DFT results

formula  space group  case  method  remark  result
amorphous SiO2 with 4.1 Si-CH3 per nm²  -  N atom (bonded to O and Si of the surface) of adsorbed atomic N, coverage 0.69 per nm²  r2SCAN on r2SCAN+rVV10 geometries  one small patch, and a learned potential made the glass; at best metastable, as a reacted form is lower; a bond of the surface opens; less sure, as electrons probably drifted into a level that the hole pulls down  atoms-in-molecules (AIM) charge on N with the core vacancy present and its charge counted -0.58 e; N atomic spin moment (core-hole state) 0.28 μB; change in adsorbate Bader electron population from the ground state to the core-hole state (overestimates electron transfer) 0.94
CuAu-I ordered InGaAs2  P-4m2  C on As's site next to interstitial H, In and Ga in alternate (001) planes (the real alloy is mostly random), charge 0, Cs symmetry, local vibrational mode: the 2nd highest of 6, a bend or wag of H across its bond to C  RPBE at r2SCAN's lattice  the structure may be metastable in r2SCAN  harmonic vibrational frequency (64-site supercell, single k-point) 812 cm⁻¹
dissociation of adsorbed CH3Br to adsorbed CH3 and Br on Sc/Si-terminated ScSi(010) (unit cell with c < a < b)  -  -  optB88-vdW//rev-vdW-DF2  not checked against measurements  reaction energy with each species adsorbed separately -2.67 eV
2D NbOFCl (NbOI2 prototype), F top / Cl bottom  -  relaxed from a polar start  r2SCAN+rVV10  this method missed its lab check; another form is lower than the polar one  metal polar displacement along the M–O chain axis 0.088 Å
slab model of the orthorhombic Pca21 ZrO2 (100) surface (free-standing, 6 cation layers)  -  polar axis c, with 2 × (O replaced by NH) on each face per 26 Å² cell  LDA on r2SCAN+rVV10 geometries  not checked against measurements; the bare film is only metastable  ΔE per O → NH substitution vs. the bare slab (NH3 in, H2O out, negative if favorable) 0.968 eV
bare Ir(111) surface  -  ordered monolayer of the thiol C6HF5S (R-SH → RS* + ½ H2, R = pentafluorophenyl), 3.93 molecules per nm², 2 per cell  BEEF-vdW on rev-vdW-DF2 geometries  not checked against measurements  bare-substrate work function 5.73 eV
an O vacancy in amorphous In-Sn oxide (In:Sn = 5:1)  -  -  r2SCAN  a learned potential made the glass; not checked against measurements  standard deviation across sites of the minimum activation energy for a single vacancy jump, in the +2 charge state 0.37 eV
atomic P adsorbed on Al/Cu-terminated η2-CuAl(001) (axes b < c < a)  -  -  rev-vdW-DF2  -  shortest interfacial P–Al bond, adsorbate P to surface Al 2.46 Å; shortest interfacial P–Cu bond, adsorbate P to surface Cu 2.51 Å
gallium antimonide  -  Si–vacancy complex (Si_Sb–v_Sb), charge 0, C1 symmetry, local vibrational mode: the highest of 3  HSE06 at r2SCAN's lattice  -  harmonic vibrational frequency (64-site supercell, single k-point) 382 cm⁻¹
GaN(0001) at 3 F per 4 top-layer Ga, in which 1.9 N atoms per nm² have each been replaced by 3 F  -  reaction N(surface) + 3/2 F2(g) → 3 F(surface) + 1/2 N2(g), 1.05 nm² cell  rev-vdW-DF2//r2SCAN+rVV10  not checked against measurements; the polar slab has an unscreened field  mean ΔE_rxn from zero up to this coverage -9.62 eV
otherwise H-covered Ge(001)-2×1  -  reaction B2H6(g) → BH3* + BH3(g) (dissociative adsorption; one BH3 stays on the Ga atom) at the two atoms of one dimer (bare Ge and bare Ga), 2.56 nm² cell  rev-vdW-DF2//r2SCAN+rVV10  not checked against measurements  E_ads before reaction (negative = bound) -0.31 eV; reaction energy with both reactants and products at infinite separation 0.73 eV
4H-SiC  P63mc  Sc on Si's site next to interstitial C, 4H polytype, charge -2, spin 1/2, on the quasi-cubic site of Si, about Cs symmetry  PBEsol on HSE06 geometries  -  sum of C atomic spin populations 0.68 electrons; sum of Sc atomic spin populations 0.11 electrons; sum of Si atomic spin populations 0.21 electrons